First-principles data

Calculations on a free-standing ($\bar{1}$01) slab of monoclinic (P21/c) HfO$_{2}$ with 8 cation layers (nothing adsorbed on either face) with r2SCAN+rVV10 (remark: not checked against measurements) yield a surface energy (mean of both faces) of 1.9 J m-2, a ΔE$_{tot}$ w.r.t. the bulk P21/c phase of 500.7 meV per cation and a magnitude of the vacuum potential step across the slab of 0.01 eV.